Au3Mg5 (I4/mcm), Zn substituting for Au (Zn_Au) (next to 10 Mg), 8.33% Zn doping
functional: DFT (PBEsol)
DOS within ~0.4 eV of EF: 0.272 states/eV per atom

Ti2MoRu (P4/mmm), neutral Mo-on-Ti antisite, 32-atom cell, from the pure elements
functional: DFT (PBEsol)
defect formation enthalpy ΔHf: 0.5 eV